Computed values

Task: estimate the harmonic transition-state theory on rev-vdW-DF2 result for the reaction Ti(N(CH3)2)3(Cp)* → Ti(CH3NCH2)(N(CH3)2)2(Cp)* + H* on Al-terminated γ-TiAl(110) (remark: this method missed its lab check on barriers).
Answer: log10 of the forward rate constant in s⁻¹ (200 °C) 2.9, log10 of the forward rate constant in s⁻¹ (300 °C) 4.6, log10 of the forward rate constant in s⁻¹ (400 °C) 5.7, log10 of the backward rate constant in s⁻¹ (300 °C, per site at unit coverages) 3.2 and log10 of the reaction probability per collision from the gas (300 °C) -7.2

Q: What does harmonic transition-state theory on optB88-vdW//rev-vdW-DF2 give for the reaction CHOH* → COH* + H* on Mo(111) (remark: the same calculation in rev-vdW-DF2 missed its lab check on barriers)?
A: The log10 of the forward rate constant in s⁻¹ (200 °C) is 9.1, the log10 of the forward rate constant in s⁻¹ (300 °C) is 9.8, the log10 of the forward rate constant in s⁻¹ (400 °C) is 10.3 and the log10 of the backward rate constant in s⁻¹ (300 °C, per site at unit coverages) is 4.9.